Simulation summary

CaSn(BO3)2 (R-3), conduction electrons
functional: HSE06 with spin–orbit coupling
Seebeck coefficient at 900 K (doping 1e+18 per cm³): -606 μV/K
Seebeck coefficient at 900 K (doping 1e+19 per cm³): -409 μV/K
Seebeck coefficient at 900 K (doping 1e+20 per cm³): -220 μV/K
Seebeck coefficient at 900 K (doping 1e+21 per cm³): -81 μV/K

La3Ga5HfO14 (P321), holes
functional: HSE06 with spin–orbit coupling
Seebeck coefficient at 900 K (doping 1e+18 per cm³): 829 μV/K
Seebeck coefficient at 900 K (doping 1e+19 per cm³): 631 μV/K
Seebeck coefficient at 900 K (doping 1e+20 per cm³): 432 μV/K
Seebeck coefficient at 900 K (doping 1e+21 per cm³): 233 μV/K

LaAgZnAs2 (P3m1), electrons
functional: r2SCAN with spin–orbit coupling
remark: The undoped crystal's own electrons and holes change the coefficient by 10 μV/K or more up to 10¹⁸ per cm³ at 600 K and up to 10¹⁹ at 900 K, and the second set's often at heavier doping and lower temperature too. Those values hang on the gap, and on giving electrons and holes the same relaxation time. r2SCAN usually makes a gap too narrow. HSE06 gives these bands a gap of 0.71 eV
Seebeck coefficient at 900 K (doping 1e+18 per cm³): -45 μV/K
Seebeck coefficient at 900 K (doping 1e+19 per cm³): -404 μV/K
Seebeck coefficient at 900 K (doping 1e+20 per cm³): -321 μV/K
Seebeck coefficient at 900 K (doping 1e+21 per cm³): -160 μV/K

Mg3TiO2(BO3)2 (Pmc2_1), conduction electrons
functional: r2SCAN with spin–orbit coupling
remark: The electrons are so heavy that they may hop rather than move in bands, which the calculation assumes
Seebeck coefficient at 900 K (doping 1e+18 per cm³): -789 μV/K
Seebeck coefficient at 900 K (doping 1e+19 per cm³): -590 μV/K
Seebeck coefficient at 900 K (doping 1e+20 per cm³): -392 μV/K
Seebeck coefficient at 900 K (doping 1e+21 per cm³): -192 μV/K

AuAlS2 (P6_3/mmc), holes
functional: r2SCAN with spin–orbit coupling
Seebeck coefficient at 900 K (doping 1e+18 per cm³): 812 μV/K
Seebeck coefficient at 900 K (doping 1e+19 per cm³): 614 μV/K
Seebeck coefficient at 900 K (doping 1e+20 per cm³): 417 μV/K
Seebeck coefficient at 900 K (doping 1e+21 per cm³): 229 μV/K

LiNb3O8 (P2_1/c), conduction electrons
functional: HSE06 with spin–orbit coupling
Seebeck coefficient at 900 K (doping 1e+18 per cm³): -800 μV/K
Seebeck coefficient at 900 K (doping 1e+19 per cm³): -601 μV/K
Seebeck coefficient at 900 K (doping 1e+20 per cm³): -403 μV/K
Seebeck coefficient at 900 K (doping 1e+21 per cm³): -206 μV/K

CsClO3 (R3m), conduction electrons
functional: r2SCAN with spin–orbit coupling
Seebeck coefficient at 900 K (doping 1e+18 per cm³): -770 μV/K
Seebeck coefficient at 900 K (doping 1e+19 per cm³): -572 μV/K
Seebeck coefficient at 900 K (doping 1e+20 per cm³): -375 μV/K
Seebeck coefficient at 900 K (doping 1e+21 per cm³): -193 μV/K

AuGa5Te8 (C2), holes
functional: HSE06 with spin–orbit coupling
Seebeck coefficient at 900 K (doping 1e+18 per cm³): -65 μV/K
Seebeck coefficient at 900 K (doping 1e+19 per cm³): 334 μV/K
Seebeck coefficient at 900 K (doping 1e+20 per cm³): 234 μV/K
Seebeck coefficient at 900 K (doping 1e+21 per cm³): 74 μV/K

BiTa2O6F (Imma), conduction electrons
functional: HSE06 with spin–orbit coupling
Seebeck coefficient at 900 K (doping 1e+18 per cm³): -671 μV/K
Seebeck coefficient at 900 K (doping 1e+19 per cm³): -474 μV/K
Seebeck coefficient at 900 K (doping 1e+20 per cm³): -285 μV/K
Seebeck coefficient at 900 K (doping 1e+21 per cm³): -134 μV/K

Ag3BiCd2O6 (C2/m), holes
functional: r2SCAN with spin–orbit coupling
remark: The undoped crystal's own electrons and holes change the coefficient by 10 μV/K or more up to 10²¹ per cm³ at 300 K, up to 10²¹ at 600 K and up to 10²¹ at 900 K, and the second set's often at heavier doping and lower temperature too. Those values, of which some even have their sign reversed, hang on the overlap, and on giving electrons and holes the same relaxation time. r2SCAN can close a real gap. HSE06 gives these bands a gap of 0.76 eV
Seebeck coefficient at 900 K (doping 1e+18 per cm³): -12 μV/K
Seebeck coefficient at 900 K (doping 1e+19 per cm³): -9 μV/K
Seebeck coefficient at 900 K (doping 1e+20 per cm³): 19 μV/K
Seebeck coefficient at 900 K (doping 1e+21 per cm³): 142 μV/K

Mg2InTaO6 (R3), holes
functional: HSE06 with spin–orbit coupling
Seebeck coefficient at 900 K (doping 1e+18 per cm³): 850 μV/K
Seebeck coefficient at 900 K (doping 1e+19 per cm³): 652 μV/K
Seebeck coefficient at 900 K (doping 1e+20 per cm³): 454 μV/K
Seebeck coefficient at 900 K (doping 1e+21 per cm³): 258 μV/K

Pb3TiO5 (P2_1), holes
functional: r2SCAN with spin–orbit coupling
Seebeck coefficient at 900 K (doping 1e+18 per cm³): 708 μV/K
Seebeck coefficient at 900 K (doping 1e+19 per cm³): 510 μV/K
Seebeck coefficient at 900 K (doping 1e+20 per cm³): 315 μV/K
Seebeck coefficient at 900 K (doping 1e+21 per cm³): 137 μV/K

CuInTeS (Cc), electrons
functional: r2SCAN with spin–orbit coupling
remark: The undoped crystal's own electrons and holes change the coefficient by 10 μV/K or more up to 10¹⁸ per cm³ at 600 K and up to 10¹⁸ at 900 K, and the second set's often at heavier doping and lower temperature too. Those values hang on the gap, and on giving electrons and holes the same relaxation time. r2SCAN usually makes a gap too narrow. HSE06 gives these bands a gap of 1.00 eV
Seebeck coefficient at 900 K (doping 1e+18 per cm³): -204 μV/K
Seebeck coefficient at 900 K (doping 1e+19 per cm³): -179 μV/K
Seebeck coefficient at 900 K (doping 1e+20 per cm³): -106 μV/K

ErAgSn (P6_3mc), conduction electrons
functional: r2SCAN with spin–orbit coupling
remark: The undoped crystal's own electrons and holes change the coefficient by 10 μV/K or more up to 10²¹ per cm³ at 300 K, up to 10²¹ at 600 K and up to 10²¹ at 900 K, and the second set's often at heavier doping and lower temperature too. Those values hang on the overlap, and on giving electrons and holes the same relaxation time. r2SCAN can close a real gap. In the DFT code and without spin-orbit coupling, HSE06 gives these bands no gap
Seebeck coefficient at 900 K (doping 1e+18 per cm³): -31 μV/K
Seebeck coefficient at 900 K (doping 1e+19 per cm³): -31 μV/K
Seebeck coefficient at 900 K (doping 1e+20 per cm³): -33 μV/K
Seebeck coefficient at 900 K (doping 1e+21 per cm³): -36 μV/K

huntite-type HoAl3(BO3)4, holes
functional: r2SCAN with spin–orbit coupling
remark: The holes are so heavy that they may hop rather than move in bands, which the calculation assumes
Seebeck coefficient at 900 K (doping 1e+18 per cm³): 963 μV/K
Seebeck coefficient at 900 K (doping 1e+19 per cm³): 765 μV/K
Seebeck coefficient at 900 K (doping 1e+20 per cm³): 567 μV/K
Seebeck coefficient at 900 K (doping 1e+21 per cm³): 371 μV/K

PrCuSn (P63/mmc), electrons
functional: r2SCAN with spin–orbit coupling
remark: The undoped crystal's own electrons and holes change the coefficient by 10 μV/K or more up to 10²¹ per cm³ at 300 K, up to 10²¹ at 600 K and up to 10²¹ at 900 K, and the second set's often at heavier doping and lower temperature too. Those values hang on the overlap, and on giving electrons and holes the same relaxation time. r2SCAN can close a real gap. In the DFT code and without spin-orbit coupling, HSE06 gives these bands no gap
Seebeck coefficient at 900 K (doping 1e+18 per cm³): -21 μV/K
Seebeck coefficient at 900 K (doping 1e+19 per cm³): -21 μV/K
Seebeck coefficient at 900 K (doping 1e+20 per cm³): -22 μV/K
Seebeck coefficient at 900 K (doping 1e+21 per cm³): -28 μV/K

monoclinic fergusonite-type HoNbO4, conduction electrons
functional: HSE06
Seebeck coefficient at 900 K (doping 1e+18 per cm³): -805 μV/K
Seebeck coefficient at 900 K (doping 1e+19 per cm³): -607 μV/K
Seebeck coefficient at 900 K (doping 1e+20 per cm³): -409 μV/K
Seebeck coefficient at 900 K (doping 1e+21 per cm³): -215 μV/K

orthorhombic DyAlO3, holes
functional: r2SCAN with spin–orbit coupling
Seebeck coefficient at 900 K (doping 1e+18 per cm³): 850 μV/K
Seebeck coefficient at 900 K (doping 1e+19 per cm³): 652 μV/K
Seebeck coefficient at 900 K (doping 1e+20 per cm³): 454 μV/K
Seebeck coefficient at 900 K (doping 1e+21 per cm³): 261 μV/K

cubic Hf3N4, holes
functional: HSE06 with spin–orbit coupling
Seebeck coefficient at 900 K (doping 1e+18 per cm³): 662 μV/K
Seebeck coefficient at 900 K (doping 1e+19 per cm³): 465 μV/K
Seebeck coefficient at 900 K (doping 1e+20 per cm³): 272 μV/K
Seebeck coefficient at 900 K (doping 1e+21 per cm³): 121 μV/K

erlichmanite (OsS2), conduction electrons
functional: r2SCAN with spin–orbit coupling
remark: The undoped crystal's own electrons and holes change the coefficient by 10 μV/K or more up to 10¹⁹ per cm³ at 300 K, up to 10¹⁹ at 600 K and up to 10²⁰ at 900 K, and the second set's often at heavier doping and lower temperature too. Those values hang on the gap, and on giving electrons and holes the same relaxation time. r2SCAN usually makes a gap too narrow. HSE06 gives these bands a gap of 0.67 eV
Seebeck coefficient at 900 K (doping 1e+18 per cm³): -85 μV/K
Seebeck coefficient at 900 K (doping 1e+19 per cm³): -87 μV/K
Seebeck coefficient at 900 K (doping 1e+20 per cm³): -88 μV/K

KSb(PO4)2 (R-3), electrons
functional: r2SCAN with spin–orbit coupling
Seebeck coefficient at 900 K (doping 1e+18 per cm³): -637 μV/K
Seebeck coefficient at 900 K (doping 1e+19 per cm³): -439 μV/K
Seebeck coefficient at 900 K (doping 1e+20 per cm³): -246 μV/K
Seebeck coefficient at 900 K (doping 1e+21 per cm³): -71 μV/K

NaBeSb (P6_3/mmc), holes
functional: r2SCAN with spin–orbit coupling
remark: The undoped crystal's own electrons and holes change the coefficient by 10 μV/K or more up to 10¹⁸ per cm³ at 900 K, and the second set's often at heavier doping and lower temperature too. Those values hang on the gap, and on giving electrons and holes the same relaxation time. r2SCAN usually makes a gap too narrow. HSE06 gives these bands a gap of 1.28 eV
Seebeck coefficient at 900 K (doping 1e+18 per cm³): 520 μV/K
Seebeck coefficient at 900 K (doping 1e+19 per cm³): 385 μV/K
Seebeck coefficient at 900 K (doping 1e+20 per cm³): 202 μV/K
Seebeck coefficient at 900 K (doping 1e+21 per cm³): 90 μV/K

Pt5TlAs (P4/mmm), holes
functional: r2SCAN with spin–orbit coupling
remark: The undoped crystal's own electrons and holes change the coefficient by 10 μV/K or more up to 10²⁰ per cm³ at 300 K, up to 10²¹ at 600 K and up to 10²¹ at 900 K, and the second set's often at heavier doping and lower temperature too. Those values, of which some even have their sign reversed, hang on the overlap, and on giving electrons and holes the same relaxation time. r2SCAN can close a real gap. HSE06 gives these bands no gap
Seebeck coefficient at 900 K (doping 1e+18 per cm³): -8 μV/K
Seebeck coefficient at 900 K (doping 1e+19 per cm³): -8 μV/K
Seebeck coefficient at 900 K (doping 1e+20 per cm³): -7 μV/K
Seebeck coefficient at 900 K (doping 1e+21 per cm³): 4 μV/K

AlNbO4 (P2/c), holes
functional: r2SCAN with spin–orbit coupling
Seebeck coefficient at 900 K (doping 1e+18 per cm³): 854 μV/K
Seebeck coefficient at 900 K (doping 1e+19 per cm³): 655 μV/K
Seebeck coefficient at 900 K (doping 1e+20 per cm³): 457 μV/K
Seebeck coefficient at 900 K (doping 1e+21 per cm³): 262 μV/K